DFT results

Task: estimate the r2SCAN+rVV10 result for an N atom (in C2H7Cl2HfN2; bonded to H, N and Hf) of the adsorbed product of the step O-HfCl3* + Me2NNH2 → O-HfCl2(NHNMe2)* + HCl (earlier: HfCl4 binds at O-H and loses Cl as HCl) on α-cristobalite SiO2(101) with 4.9 single silanols per nm² (coverage 0.61 per nm²) (remark: the product may have lower forms).
Answer: interatomic distance between bonded N and H atoms 1.01 Å, N-N bond distance 1.42 Å, interatomic distance between bonded N and Hf atoms 1.99 Å and height above the topmost non-hydrogen atom of the adsorbate-free surface 2.8 Å

Q: What does ωB97X-D3(BJ) give for vapor-phase SiCl₂ insertion into a bond of CoCl₂ producing Co(SiCl₃)Cl (remark: a ground state's spin is unsure)?
A: The Co–Cl distance in the product (broken bond) is 3.68 Å, the Mayer bond order between the formerly bonded Co and Cl atoms in the product is 0.03, the newly formed Co–Si bond distance in the product is 2.38 Å, the Co–Si Mayer bond order in the product (new bond) is 0.93, the newly formed Si–Cl bond distance in the product is 2.05 Å and the Si–Cl Mayer bond order in the product (new bond) is 1.18.

Q: What does r2SCAN+rVV10 give for layered hexagonal (held flat) Zn0.67Mg0.33O with Se on 8.33% of the anion sites (stress-free, one quasi-random Zn32Mg16O44Se4 cell)?
A: The volume per cation is 23.96 Å³ and the c/a axial ratio is 1.278.

Q: What does DFT-r2SCAN give for an O atom (bonded to 4 Zn; 2.94 Å from the defect) at an O vacancy holding one H (charge +1; as H on metal; the missing O was bonded to 4 Zn; nearest metals Zn at 1.9 Å, Zn at 2.0 Å, Zn at 2.2 Å, Zn at 2.3 Å and Zn at 2.7 Å) in indium zinc oxide (amorphous, 1 In per 5 Zn) (remark: not checked against measurements; a learned potential made the glass; without the cell's charged background, about 0.2 eV higher per unit of positive charge; with the core hole its sign may differ)?
A: The O 1s binding energy shift without final-state effects, relative to the O average in the defect-free film is 0.16 eV and the initial-state contribution to the O 1s binding energy shift, referenced to the same atom with no defect present is 0.19 eV.

Task: estimate the r2SCAN+rVV10 result for the reaction Si-O + HF → Si-F + H-O of one molecule with one Si-O bond in amorphous-phase Y₂Si₂O₇ (transition structure for scission of a representative 1.67 Å bond in a 123° Si–O–Si bridge, target Si bound to 4 O, departing O to 2 Si) (remark: a learned potential made the glass; other bonds change too; the highest of 2 saddles; the H passes by way of another atom; a higher saddle may lie on the way).
Answer: Bader charge on the attacked Si atom 3.21 e, net atomic charge of the leaving O from Bader analysis -1.44 e, QTAIM charge of the molecule's F atom -0.88 e and Bader charge of the transferred hydrogen 0.63 e

Task: estimate the r2SCAN+rVV10 result for the reaction O-H* + SiH3(NiPr2) → O-SiH3* + HNiPr2 (first ligand exchange) on hydroxylated bixbyite In2O3(111), with 3.4 bridging OH per nm² (1.78 nm² cell) (remark: the saddle may be that of another motion).
Answer: difference in zero-point energy between the transition state and the adsorbed state 0.03 eV and ΔE_ZPE of the TS with respect to the separated reactants 0.04 eV

Task: estimate the r2SCAN+rVV10//rev-vdW-DF2 result for TiO(CH₃CH(CH₃)O)2(ads) → TiO(CH₃CH(CH₃)O)(ads) + CH₃CH(CH₃)O(ads) on TiN(100) with N/Ti termination (remark: this method puts whole depositions too far uphill).
Answer: reaction energy relative to isolated adsorbed species, without coadsorbate interactions 1.20 eV

Task: estimate the RPBE//rev-vdW-DF2 result for the reaction Mo(CH2CHCH2)Cp(CO)2* → MoCp(CO)2* + CH2CHCH2* on Mo(110) precovered with 4.6 NH per nm² (A = 1.75 nm²) (remark: the barrier may be too high, as the path starts above the reactants' lowest state; the saddle has no imaginary mode on a rigid slab; the clean surface's value is doubtful).
Answer: coverage-induced shift of the transition-state energy from its clean-surface value, both relative to the gas phase 0.86 eV

Q: What does DFT-PBEsol give for the silicon adatom on the silicon-terminated (101) face of MoSi₂ (C11b) (bulk-terminated, minimum-surface-energy termination) (remark: not checked against measurements; this ideal face wouldn't be stable in equilibrium; may not be converged with the cell's size)?
A: The effective formation energy, measured from the perfectly stoichiometric bulk crystal at 300 °C is -0.51 eV.

Q: What does DFT-r2SCAN give for CuAl2 [I4/mcm] (C16 structure, in tension along [001], other stresses relaxed)?
A: The transverse strain perpendicular to the loading direction and to [100] at 1% tensile strain is -0.2 %, the transverse strain perpendicular to the loading direction and to [100] at 2.5% tensile strain is -0.6 %, the transverse strain perpendicular to the loading direction and to [100] at 5% tensile strain is -1.2 %, the transverse strain perpendicular to the loading direction and to [100] at 5.6% tensile strain is -1.4 %, the transverse strain perpendicular to the loading direction and to [100] at 6.2% tensile strain is -1.6 % and the transverse strain perpendicular to the loading direction and to [100] at 6.9% tensile strain is -1.9 %.

Task: estimate the DD-PBE0 on HSE06 geometries result for the O vacancy neighboring Ti substituting for Hf in zircon-type hafnium(IV) silicate (charge -2, spin 1, about Cs symmetry, nucleus: O with 1 Si at 1.61 Å, 1 Hf at 2.06 Å and 1 Ti at 2.27 Å, 2.27 Å from the atom with the most spin, mean of 2 alike).
Answer: ¹⁷O hyperfine coupling (Axx + Ayy + Azz)/3 -1.28 MHz, ¹⁷O dipolar hyperfine coupling T (A∥ = a_iso + 2T) -1.22 MHz, ¹⁷O quadrupole coupling constant -3.35 MHz and Voronoi atomic spin population ρ 0.029 electrons

Q: What does DFT-r2SCAN give for an extra S atom in amorphous MoN (mean over cells, without zero-point energy) (remark: not checked against measurements; an unconverged hop may be higher; leaves out a cell with no converged saddle; for H in metallic glasses such barriers are mostly above the measured ones; a learned potential made the glass)?
A: The permeation activation energy (per atom, referenced to gas-phase triplet S₂) is 2.74 eV.